Compound  Symmetry  Theory  Formation energy [eV per atom]  experiment
(C4H6O2)(Br2)  P-1  r2SCAN+D4  -0.32  -
AgTa(BO3)2  R-3  r²SCAN  -2.39  -
Li3ZnAlS4  P21  r2SCANh  -1.37  -
AgMnF3  Pmn21  r2SCAN+U  -2.20  -
KBa2Te2  P4/nmm  r²SCAN  -1.64  -
NaZn2InS4  P-3m1  r²SCAN  -1.02  -
TlScS2  P-3m1  r²SCAN  -1.56  -
AlAcCl6  P21/m  r2SCAN+rVV10  -2.32  -
Ca2MnTcO6  C2/m  r²SCAN  -2.51  -
CsFe(CO3)2  P-3  r²SCAN  -1.61  -
DyB2O4I  P-1  r2SCAN+rVV10  -2.75  -
CrThF6  P2/c  r2SCAN+rVV10  -3.77  -
HfSnSe2S  Pmn21  HSE06+D3  -1.17  -
GaSeCl  Pnnm  GGA-PBE  -0.88  -
RbLu3Au2O6  R-3m  HSE  -2.44  -
NaAlSnS4  I-4  r²SCAN  -0.99  -
ZrCI  C2/m  r2SCAN+rVV10  -0.82  -
CdGeP2  Pna21  r2SCAN+D4  -0.16  CdGeP2 (I-42d): formation enthalpy -97.2 kJ/mol, or -0.252 eV/atom
Tl2PtCl6  Fm-3m  r²SCAN  -0.99  -
Eu2ScP2Cl  P-3m1  r²SCAN  -1.82  -
MoO2Br2  Fmm2  r2SCAN+rVV10  -1.42  MoO2Br2 (phase not stated): formation enthalpy -636 kJ/mol, or -1.32 eV/atom
Ba2ScReO6  Fm-3m  GGA-PBE  -2.67  -
NbRuGe  Pnma  r²SCAN  -0.46  -
Be2AlB2  R-3m  r²SCAN  0.10  -
Li3Ni2Ga3  Pn-3m  GGA-PBE  -0.36  -
Li5SeS2  C2/m  r²SCAN  -1.34  -
RhPtAg2Cd4  P4/mmm  r2SCAN+rVV10  -0.19  -
V2TcO6  C2/m  r²SCAN  -2.30  -
Li3Cr2O5  P1  r2SCAN+U  -2.30  -
IO2  Fdd2  r2SCAN+D4  -0.15  -
Li2BaSiO4  I-42m  r²SCAN  -2.82  -
half-Heusler MgNiBi  F-43m  r²SCAN  -0.21  -